Simulation summary

According to MACE-MPA-0 (machine-learned potential), Pb₅S₄Se (I4/mmm) (at 3 GPa) has a volume of 26.4 Å³/atom.
At the GGA-PBE level, Cd2SeTe (P-4m2) shows a volume of 33.0 Å³/atom.